Simulation summary

Within PET-MAD-S 1.6 (machine-learned potential), a tetragonal Y-Rh-In compound Y3Rh2In(110) slab in #123 (4.8 Å slab) is found to have a surface energy σ of 1.08 J m⁻².

a trigonal ordered AlP0.25As0.25Sb0.5(11-20) slab in #156 (8.3 Å slab) was studied in DFT-r2SCAN, where its surface energy σ equals 0.57 J m⁻².

a monoclinic Co2Ge3O8(100) slab in #12 (4.8 Å slab) was studied in DFT-PBEsol, where its surface energy σ equals 0.47 J m⁻².

a rhombohedral francium lutetium sulfide FrLuS2(11-20) slab in #166 (7.9 Å slab) was studied in PET-MAD-S 1.6 (machine-learned potential), where its surface energy σ equals 0.48 J m⁻².

a cubic Ti-Nb-Mn-Ru compound TiNbMnRu(110) slab in #216 (8.6 Å slab) was studied in DFT-r2SCAN (remark: doubtful: a missing or small moment may come from starting with too little spin, or none), where its surface energy σ equals 2.85 J m⁻².

The (110) surface of HgF2 in Fm-3m (21.5 Å film) was studied in MACE-MPA-0+D3(BJ) (machine-learned potential), where its surface energy σ equals 0.56 J m⁻².

Within DFT-r2SCAN, the (010) surface of AuCuNi3Sn2 in Cm (9.8 Å film) is found to have a surface energy σ of 1.17 J m⁻².

a tetragonal strontium copper nickel phosphide SrCuNiP2(100) slab in #119 (8.0 Å slab) was studied in SevenNet-l3i5 (machine-learned potential), where its surface energy σ equals 0.68 J m⁻².

an orthorhombic Ti-Pt compound TiPt2(010) slab in #71 (11.3 Å slab) was studied in DFT (LDA) (remark: doubtful: it includes the strain energy of another functional's geometry), where its surface energy σ equals 3.15 J m⁻².

Within DFT (LDA), a tetragonal copper selenide Cu8Se(100) slab in #139 (3.9 Å slab) (remark: doubtful: it includes the strain energy of another functional's geometry) is found to have a surface energy σ of 2.25 J m⁻².

The (11-20) surface of MgCdZn2Te4 in R3m (11.0 Å film) was studied in DFT-r2SCAN, where its surface energy σ equals 0.29 J m⁻².

Within WC, a tetragonal Nb-Ni compound NbNi(110) slab in #123 (13.4 Å slab) (remark: doubtful: it includes the strain energy of another functional's geometry) is found to have a surface energy σ of 2.49 J m⁻².

The (110) surface of Fr2Ni3Te4 in Fmmm (11.4 Å film) was studied in PET-MAD-S 1.6 (machine-learned potential), where its surface energy σ equals 0.54 J m⁻².

Within HSE12s, an orthorhombic Sc2S2Se(100) slab in #71 (3.7 Å slab) (remark: doubtful: it includes the strain energy of another functional's geometry) is found to have a surface energy σ of 0.77 J m⁻².

a trigonal ordered Sr0.5Ca0.5ZnSi(11-20) slab in #164 (8.4 Å slab) was studied in DFT-HSE06 (remark: doubtful: it includes the strain energy of another functional's geometry), where its surface energy σ equals 1.04 J m⁻².

a trigonal Ca-Ru-Zn compound Ca2RuZn6(0001) slab in #164 (5.8 Å slab) was studied in DFT-r2SCAN, where its surface energy σ equals 0.90 J m⁻².

Within MACE-MPA-0 (machine-learned potential), a tetragonal Co-Cu-Ga compound Co5CuGa4(110) slab in #123 (4.0 Å slab) is found to have a surface energy σ of 1.49 J m⁻².

a cubic Sc-Zr-Pt-Pd compound ScZrPtPd(110) slab in #216 (7.0 Å slab) was studied in DFT-HSE06 (remark: doubtful: it includes the strain energy of another functional's geometry), where its surface energy σ equals 1.27 J m⁻².

Within DFT (LDA), a tetragonal Ca-Zn-Ga compound Ca3Zn2Ga(110) slab in #123 (5.1 Å slab) (remark: doubtful: it includes the strain energy of another functional's geometry) is found to have a surface energy σ of 0.92 J m⁻².

a tetragonal Ca-Y compound Ca3Y(101) slab in #129 (11.1 Å slab) was studied in DFT (LDA) (remark: doubtful: it includes the strain energy of another functional's geometry), where its surface energy σ equals 0.67 J m⁻².

Within DFT-HSE06, a rhombohedral Au-Cu compound Au6Cu7(10-11) slab in #166 (4.2 Å slab) (remark: doubtful: it includes the strain energy of another functional's geometry) is found to have a surface energy σ of 1.05 J m⁻².

Within DFT-HSE06, the (100) surface of BaPt2Zn2 in I4/mmm (8.6 Å film) (remark: doubtful: it includes the strain energy of another functional's geometry) is found to have a surface energy σ of 0.91 J m⁻².

Within DFT-r2SCAN, an orthorhombic Cu2GeS3(100) slab in #44 (5.6 Å slab) is found to have a surface energy σ of 0.46 J m⁻².

Within DFT-PBEsol, a hexagonal tantalum tungsten carbide TaWC2(11-20) slab in #187 (7.4 Å slab) is found to have a surface energy σ of 3.46 J m⁻².

The (100) surface of UCuC2 in P4/nmm (3.5 Å film) was studied in DFT-r2SCAN (remark: doubtful: it includes the strain energy of another functional's geometry), where its surface energy σ equals 2.02 J m⁻².

a hexagonal lanthanum palladium tin germanide La3PdSn3Ge2(10-10) slab in #189 (19.8 Å slab) was studied in BEEF-vdW (remark: doubtful: it includes the strain energy of another functional's geometry), where its surface energy σ equals 0.68 J m⁻².

an orthorhombic Rb2MgHF3(100) slab in #71 (6.1 Å slab) was studied in SevenNet-0 (machine-learned potential), where its surface energy σ equals 0.37 J m⁻².

an orthorhombic ordered Mg0.4Zn0.6S0.2Se0.8(010) slab in #44 (8.1 Å slab) was studied in DFT-r2SCAN, where its surface energy σ equals 0.49 J m⁻².

a trigonal ZrNb3CN3(11-20) slab in #156 (6.1 Å slab) was studied in r2SCAN+SOC (remark: doubtful: it includes the strain energy of another functional's geometry), where its surface energy σ equals 2.73 J m⁻².

Within MS-B86bl, the (110) surface of TiAgAl2 in P4mm (8.4 Å film) (remark: doubtful: it includes the strain energy of another functional's geometry) is found to have a surface energy σ of 1.27 J m⁻².

Within DFT-HSE06, a triclinic Ti-Mo compound Ti5Mo(110) slab in #2 (10.5 Å slab) (remark: doubtful: it includes the strain energy of another functional's geometry) is found to have a surface energy σ of 2.51 J m⁻².

Within DFT (LDA), an orthorhombic scandium phosphide Sc3P(010) slab in #62 (4.1 Å slab) (remark: doubtful: it includes the strain energy of another functional's geometry) is found to have a surface energy σ of 1.74 J m⁻².